Simulation summary

Calculations on gallium at a substitutional site (Ga_Ir) in fcc iridium in Fm-3m, No. 225 with r2SCAN (remark: the same calculation in PBEsol missed its lab check) yield a one third of the trace of the isotropic elastic dipole tensor, Tr(P)/3 (positive if the defect expands the lattice) of -0.1 eV. Calculations on the reaction EtCpH* → (EtCp)* + H* on Ni/Si-terminated NiSi(010) (axes b < a < c) (EtCpH: 1-ethylcyclopentadiene) with r2SCAN+rVV10//rev-vdW-DF2 (remark: the same calculation in rev-vdW-DF2 missed its lab check) yield an energy barrier for the surface reaction from the adsorbed initial state of 1.01 eV and an E_a,app (from the gas-phase reactant) of -1.83 eV. With HSE06 on r2SCAN geometries, we obtain for a Ga atom (with a share of the trapped electrons; neighbours O at 1.84, 1.93 and 2.00 Å; nearest metal Zn at 2.55 Å; 1.54 Å from the defect) at an O vacancy (charge 0; the missing O was bonded to 2 Ga and 2 Zn; nearest metals Ga at 1.5 Å, Zn at 1.8 Å, Zn at 1.9 Å, Ga at 2.4 Å and Zn at 3.5 Å) in InGaZnO4 quenched into the amorphous state at 3 K ps⁻¹ (remark: such values missed their lab check; a learned potential made the glass) a ⁷¹Ga quadrupolar coupling constant C_Q of -19.1 MHz and a η (EFG) of 0.78. With HSE06 on r2SCAN geometries, we obtain for an O atom (bonded to 2 In and 1 Ga; 3.22 Å from the defect) at interstitial H (charge +1; as a hydroxyl; nearest metals In at 2.5 Å, In at 2.7 Å, Zn at 2.7 Å, In at 2.9 Å and In at 3.1 Å) in amorphous indium gallium zinc oxide with an atomic ratio of In:Ga:Zn = 10:1:1 (remark: such values missed their lab check; a learned potential made the glass) a ¹⁷O C_Q of 4.90 MHz. With LAK on r2SCAN geometries, we obtain for an O atom (bonded to 2 In and 1 Ga; 2.79 Å from the defect) at an O vacancy holding two H (charge +2; as one H on metal and a hydroxyl; the missing O was bonded to 4 In; nearest metals In at 2.1 Å, In at 2.3 Å, In at 2.6 Å, In at 2.6 Å and In at 3.3 Å) in amorphous indium gallium zinc oxide with an atomic ratio of In:Ga:Zn = 4:2:3 (remark: such values missed their lab check; a learned potential made the glass) a ¹⁷O C_Q of 4.74 MHz. With transition-state theory on r2SCAN+rVV10, we obtain for a lone copper adatom at a close-packed step on Cu(100) whose edge has magnesium in every second site (remark: this method missed its lab check on barriers; the search for paths was incomplete; the adatom is metastable, as it's lower once it enters or rearranges the surface; the added element's arrangement is assumed; the prefactor is assumed, and may be tenfold off) an exchange-mediated step-descent rate per path, 25 °C of 2.8e+09 s⁻¹, an exchange-mediated step-descent rate per path, 100 °C of 1.2e+10 s⁻¹, an exchange-mediated step-descent rate per path, 250 °C of 6.1e+10 s⁻¹ and an exchange-mediated step-descent rate per path, 400 °C of 1.5e+11 s⁻¹. With optB88-vdW//rev-vdW-DF2, we obtain for I adatom on W(110) (remark: the same calculation in rev-vdW-DF2 missed its lab check) an E_ads (negative if bound) of -3.56 eV and a ΔE_f [HI(g)/H2(g) reference] of -2.48 eV. With r2SCAN+rVV10, we obtain for nitrogen substituted for oxygen at the head-to-tail 90° domain wall on the (011) plane of Hf0.5Zr0.5O2 (space group Pca2_1) (a twin that exchanges b and c, by the operation (a,c,b), cations ordered in planes that alternate along a, charge -1, defect at (0.25, 0.75, 0.75) of the non-polar parent's cell, 3-fold O site, one defect per 75 Å² of wall, wall moving with oxygen staying in its cation tetrahedron) (remark: not checked against measurements) an energy barrier for moving the defect-free domain wall over the same wall area of 0.067 eV. Calculations on the [011]-oriented step edge on the (100) face of lead in Fm-3m, No. 225 (Pb atom coordinated by 7 atoms within 4.18 Å, non-reconstructed (9 -1 1) vicinal with single-height steps separating terraces of width 15.7 Å) with PBEsol yield an outward displacement from the bulk position normal to the vicinal surface of -0.17 Å and a mean bond-length relaxation (d − d_bulk)/d_bulk of -2.9 %. With r2SCAN on r2SCAN+rVV10 geometries, we obtain for the reaction Al-N + H2 → Al-H + H-N of one molecule with one Al-N bond in AlN glass (one typical site with d(Al–N) = 1.9 Å, CN(attacked Al) = 4 N, CN(leaving N) = 4 Al, ∠Al–N–Al = 112°, 116° and 121° to this bond) (remark: barely checked against measurements; a learned potential made the glass; probably about 0.2 eV too low, to judge by coupled cluster on molecules; the search is unsure in glasses with a metal; the attacked bond doesn't fully break) an energy of the transition state with respect to the separated reactants (free molecule and glass) of 2.47 eV and a transition-state energy above the molecule's lowest state beside the bond of 1.18 eV. Calculations on an O atom (bonded to 1 In and 2 Ga; 3.37 Å from the defect) at an O vacancy (charge +2; the missing O was bonded to 1 In and 2 Ga; nearest metals Ga at 2.3 Å, Ga at 2.3 Å, Ga at 2.6 Å, Ga at 2.8 Å and In at 3.1 Å) in a-InGaO (In:Ga = 1:1) with r2SCAN (remark: such values missed their lab check; a learned potential made the glass; the sign means little, as η is near 1) yield a ¹⁷O C_Q of 3.89 MHz and a η (EFG) of 0.98. Calculations on C on O's site in monoclinic ZrO2 in P21/c (charge -1, spin 1/2, on the O site with 4 Zr at a mean 2.21 Å, about C1 symmetry, nucleus: Zr with 6 O at 2.05 to 2.31 Å and 1 C at 2.28 Å, 2.28 Å from the atom with the most spin) with PBEsol on HSE06 geometries (remark: this charge is never the stable one; the isotropic part is numerically unsure by about 3 MHz; the isotropic part lacks core polarization) yield an isotropic ⁹¹Zr HFCC of -64.4 MHz. Calculations on an O atom (bonded to 3 In and 1 Ga; 3.06 Å from the defect) at interstitial H (charge -1; as a hydroxyl; nearest metals Ga at 2.4 Å, In at 2.4 Å, Zn at 2.5 Å, Zn at 2.7 Å and In at 3.1 Å) in amorphous indium gallium zinc oxide with an atomic ratio of In:Ga:Zn = 2:2:1 with r2SCAN (remark: such values missed their lab check; a learned potential made the glass; metals trap two of the electrons, and in HSE06 such forms are almost never as stable as charge +1; includes a lasting rearrangement of the glass) yield a ¹⁷O C_Q of 1.20 MHz and a η (EFG) of 0.66. Calculations on an N atom (bonded to 2 H, and to Al and Ni of the surface) of intact adsorbed NH2 on clean NiAl(110) surface (at a coverage of 1.08/nm²) with r2SCAN on r2SCAN+rVV10 geometries yield a net Bader charge of the nitrogen atom in the ground state of -1.50 e, a Bader atomic charge q(N) in the core-hole final state, hole charge counted of -1.40 e and a Bader electrons gained by the adsorbate upon core-hole creation (overestimates the charge transfer) of 0.44. With PBE0-D3(BJ)//ωB97X-D3(BJ), we obtain for the gas-phase dissociation GeMeBr → GeMe + Br (remark: not checked against measurements) a D_0 of 3.60 eV. With HSE06, we obtain for BaMg2Pb2 in P4/nmm, No. 129 (at the r2SCAN equilibrium geometry) a ρ₀λ product along a (constant mean free path approximation) of 21.4 ×10⁻¹⁶ Ω m², a (ρ₀λ)_c, constant mean free path of 544 ×10⁻¹⁶ Ω m² and a ρ×λ figure of merit (constant mean free path, from the isotropic average of the conductivity tensor) of 31.5 ×10⁻¹⁶ Ω m². With r2SCAN+rVV10//rev-vdW-DF2, we obtain for Mo(321) with adsorbed cyclo-CH2CH2CHCHCH (remark: the same calculation in rev-vdW-DF2 missed its lab check) a ΔE_f [CH4(g)/H2(g) reference] of 3.46 eV. Calculations on the initial uptake of Si2H6 with no inhibitor on clean p(2×2)-reconstructed Si(100) surface with asymmetric dimers compared with amorphous Al2O3 bearing 7.2 OH groups per nm² (at 10 Pa precursor) with transition-state theory on r2SCAN+rVV10 (no better than guessing on published processes) (remark: this method missed its lab check on sticking probabilities; first steps on ideal surfaces, not a film's selectivity; one patch of a glass that a learned potential made; the slab has a lower form; this approach missed its lab check on selectivity) yield a log₁₀ of the uptake rate on bare Si relative to that on Al2O3 (T = 400 °C) of 6.1. Calculations on the etch step (*Si)GeHF2 → *SiF + GeHF(g) (GeHF leaving) on Si(111), with one H on each top Si atom (1.15 nm² cell) with transition-state theory on rev-vdW-DF2//r2SCAN+rVV10 (remark: r2SCAN+rVV10 missed its lab check on barriers) yield a log10 of the rate constant of the barrier-crossing step at 25 °C, with k in s⁻¹ of -5.5, a log10 of the rate constant of the barrier-crossing step at 250 °C, with k in s⁻¹ of 2.5 and a log10 of the rate constant of the barrier-crossing step at 600 °C, with k in s⁻¹ of 6.7. With HSE06 on r2SCAN geometries, we obtain for an In atom (bonded to 5 O; to 6 O without the defect; 2.51 Å from the defect) at an O vacancy (charge +2; the missing O was bonded to 2 In and 2 Ga; nearest metals In at 2.2 Å, Ga at 2.4 Å, In at 2.5 Å, Ga at 2.6 Å and Ga at 3.4 Å) in amorphous In-Ga oxide (In:Ga = 3:1) (remark: such values missed their lab check, which had only other elements; a learned potential made the glass; includes a lasting rearrangement of the glass) a ¹¹⁵In NQCC (C_Q) of 317 MHz. With r2SCAN+rVV10, we obtain for one triplet O2 molecule in Si4O5N2 glass (at the bottleneck of one cell, ring of 8 Si, 3 N and 5 O atoms, centered 1.96 Å from the nearest atom of the unperturbed glass, shortest contact O–O 2.42 Å) (remark: a learned potential made the glass; the search can miss sites where the gas takes an electron or reacts) a jump distance of 6.9 Å, a max net atomic shift over the hop (glass atoms only) of 0.1 Å, an energy barrier for that single jump from its higher-energy side at coarser settings of 0.96 eV and a ΔE‡ for that one hop from the deeper to the shallower site (coarser settings) of 0.98 eV. Calculations on an O atom (bonded to 3 In and 1 Zn at 1.93 to 2.51 Å) in amorphous indium gallium zinc oxide with an atomic ratio of In:Ga:Zn = 2:1:1 (melt-quench model no. 1, without defects) with r2SCAN (remark: such values missed their lab check; a learned potential made the glass) yield a ¹⁷O C_Q of -3.45 MHz and a η (EFG) of 0.53. Calculations on a Hf atom (bonded to 2 Cl and 10 C) of gaseous dichlorobis(cyclopentadienyl)hafnium (HfCp2Cl2) (isolated molecule) with r2SCAN ΔSCF on r2SCAN+rVV10 geometries (remark: its lab check passed, but lacked some of these elements; its calibration, in a metal, may not carry over; less sure for a transition metal in a compound) yield an E_B(Hf 4f7/2) (E_vac = 0, calibrated to one experimental line) of 22.21 eV. Calculations on an O atom (bonded to 2 In and 1 Ga; 2.75 Å from the defect) at an O vacancy holding one H (charge -1; as H on metal; the missing O was bonded to 2 In and 1 Ga; nearest metals In at 1.4 Å, In at 1.8 Å, Ga at 2.3 Å, Zn at 3.4 Å and Zn at 3.4 Å) in amorphous In-Ga-Zn oxide (In:Ga:Zn = 1:3:2) with r2SCAN (remark: such values missed their lab check; a learned potential made the glass; metals trap two of the electrons, and in HSE06 such forms are almost never as stable as charge +1) yield a ¹⁷O C_Q of 3.50 MHz and a η (EFG) of 0.89.